Simulation summary

Within RPBE at r²SCAN's lattice, a S dopant on an O site neighboring a Sc dopant on a Hf site in monoclinic hafnium oxide (charge +3, at a 3-fold site of O, C1 symmetry) is found to have an interatomic distance d_S–O from the defect S, averaged over 2 adjacent O atoms of 1.667 Å.